* Mg3Ga2O6 (R3m), V_O^{0} center (site 3 of 6), supercell size: 33 atoms, reference: pure elements: DFT (PBEsol) formation energy 4.0 eV
* MgNi6In5 (100) (C2/m), t_film = 19.6 Å: r2SCAN+rVV10 density of states within about 0.2 eV of the Fermi level 0.530 states/eV per atom
* SrAl2Te4 (101) (P4/nbm), t_film = 7.7 Å: r2SCAN+rVV10 (remark: doubtful: it includes the strain energy of another functional's geometry) surface energy 0.6 J/m²
* YPdAs (P4/nmm): r2SCAN meta-GGA lattice constant a 4.125 Å, lattice constant c 6.949 Å
* Ca2Rh3Zn (R-3m), neutral Zn-on-Rh antisite, 24-atom cell: r2SCAN+SOC density of states within about 0.4 eV of the Fermi level 0.660 states/eV per atom
* Rh4PdGa5 (P4/mmm), (110) surface, 8.4 Å film: r2SCAN meta-GGA (remark: doubtful: it includes the strain energy of another functional's geometry) surface energy 1.3 J/m²
* Na3HClF (C2/m): HSE06 hybrid DFT mean distance from F to its 6 nearest neighbours 2.490 Å, mean distance from Cl to its 6 nearest neighbours 2.691 Å
* Ti3Ta2NbRu6 (P-3m1), Zr_Ta center, 1/8 substitution: r2SCAN meta-GGA density of states within about 0.4 eV of the Fermi level 0.945 states/eV per atom
* Cu2ZnSiS4 (Pmn21), Pd_Zn center, 1/4 substitution: r2SCAN meta-GGA substitution energy 2.1 eV
* MgPt4Ni2Pd2 (Imm2): PBEsol+DMFT calculated band gap 0.0 eV
* Mg3Gd (Fm-3m): PBEsol+U (remark: not the ground state) density of states within about 0.2 eV of the Fermi level 0.436 states/eV per atom, mean Fermi velocity 6.192 10⁵ m/s, spin polarisation near the Fermi level 19.57 %, largest spin moment on one atom 7.000 μB
* VMn2Ga (Fm-3m): LDA+SOC (remark: doubtful) calculated band gap 0.0 eV